Simulation summary

chalcopyrite CdSnAs$_2$, phosphorus replacing arsenic (PAs), 1 of 20 replaced by SevenNet-0 (machine-learned potential) => substitution energy 0.1 eV
NbRh (P4/mmm), vanadium replacing niobium, 1 of 16 replaced by DFT-HSE06 => substitution energy 0.0 eV
Ga$_4$PAs$_3$ (P$\bar{4}$m2), silicon replacing phosphorus (SiP), 1 of 4 replaced by DFT-r2SCAN => substitution energy 1.7 eV
ScInN2 (Pmma), C substituting for N (next to 5 In and 1 Sc), 1 in 16 by DFT-PBEsol => substitution energy 3.2 eV
Ru$_3$CuAl$_6$ (C2), iron replacing copper (FeCu), 1 of 4 replaced by DFT-PBEsol => substitution energy -0.7 eV
Sr$_2$ZnO$_3$ (Pnma), phosphorus replacing oxygen (PO) (site 1 of 3), 1 of 24 replaced by DFT-PBEsol => substitution energy 4.9 eV
MgCu$_2$SiS$_4$ (I$\bar{4}$2m), antimony replacing silicon (SbSi), 1 of 4 replaced by MACE-MPA-0 (machine-learned potential) => substitution energy 2.2 eV
LiO$_8$ (P$\bar{1}$), potassium replacing lithium (KLi), 1 of 4 replaced by HSE06+D3(BJ) (remark: doubtful: the cells may differ in a second way, such as a distortion that only some of them made, so their differences needn't come from the stated change) => substitution energy -1.4 eV
MgHg$_3$Te$_4$ (P$\bar{4}$3m), silver replacing mercury (AgHg), 1 of 12 replaced by PET-OMAD-S (machine-learned potential) => substitution energy 0.5 eV
Rh$_3$Si (I4/mcm), indium replacing silicon (InSi), 1 of 8 replaced by r2SCAN+SOC => substitution energy 2.0 eV
ZrSnPt$_3$Se$_{10}$ (P3m1), bromine replacing selenium (BrSe) (site 7 of 10), 1 of 30 replaced by r2SCAN+rVV10 => substitution energy 0.4 eV
CaBi$_2$SnO$_6$ (R3), antimony replacing tin (SbSn), 1 of 4 replaced by WC (remark: doubtful: it includes the strain energy of another functional's geometry) => substitution energy 2.1 eV
Pt3Cu5 (Cmmm), Cd substituting for Cu (site 1 of 3), 1 in 20 by DFT-PBEsol => substitution energy -0.2 eV
hexagonal WSi$_2$, yttrium replacing tungsten (YW), 1 of 9 replaced by PET-MAD-S 1.6 (machine-learned potential) => substitution energy 1.5 eV
Ga$_5$Al$_3$N$_6$P$_2$ (Cm), germanium replacing phosphorus (GeP) (next to 3 Al and 1 Ga), 1 of 4 replaced by DFT-PBEsol (remark: doubtful) => substitution energy 2.3 eV
LaSAt (R-3m), Cl substituting for S, 1 in 8 by MS1 (remark: doubtful: it includes the strain energy of another functional's geometry) => substitution energy 0.8 eV